First-principles data

Q: What does DFT (r2SCAN) give for O on Si's site in diamond cubic Si (space group Fd-3m) (charge 0, C2v symmetry, atom: the defect's O, with 2 Si as neighbours)?
A: The bond angle θ(Si-O-Si) is 149 degrees.

Task: estimate the DFT (r2SCAN) result for an O self-interstitial (O_i) in alpha-quartz SiO2 (charge -2, C1 symmetry, atom: the defect's O, with 2 Si as neighbours).
Answer: bond angle θ(Si-O-Si) 98 degrees

Q: What does DFT (r2SCAN) give for an O antisite on the N site (O_N) in sinoite (Si2N2O) (charge -1, C1 symmetry, atom: the defect's O, with 2 Si as neighbours)?
A: The bond angle θ(Si-O-Si) is 136 degrees.

Task: estimate the DFT (r2SCAN) result for the O–O complex (O_N–O_N) in beta-Si3N4 (charge 0, C1 symmetry, atom: the defect's O with the longer distance to its nearest Si, with 2 Si as neighbours) (remark: the structure may be metastable in r2SCAN).
Answer: bond angle θ(Si-O-Si) 137 degrees

Task: estimate the DFT (r2SCAN) result for O on C's site next to interstitial O in 4H-SiC (space group P63mc) (4H polytype, charge 0, C1 but nearly Cs symmetry, atom: one of the defect's two O, with 2 Si as neighbours).
Answer: bond angle θ(Si-O-Si) 160 degrees